Ca2IrPt3Ga4 in P-4m2, 193Ir Mössbauer spectrum by r2SCAN meta-GGA → iridium quadrupole splitting Δ 2.56 mm/s, zz component of the Ir electric-field-gradient tensor in its principal axis system 16.6 ×10²¹ V/m², EFG asymmetry (Ir) 0.00